At the rev-vdW-DF2 level, NbAlSe2I5 (C2/m) shows a formation energy of -0.59 eV per atom.
At the r2SCAN level, Nb6CoGa3 (Amm2) shows a formation energy of -0.29 eV per atom.